First-principles data

## LiHfRhPb intermetallic (#216)
PET-MAD-S 1.6 (machine-learned potential) results
lowest ω$_{opt}$(Γ) (< 0 if imaginary): 125.1 cm^-1

## CdZn$_2$In$_2$O$_6$ (cadmium zinc indium oxide) (#160), at 10 GPa
hybrid DFT (HSE06) results
lowest ω$_{opt}$(Γ) (< 0 if imaginary): 37.87 cm^-1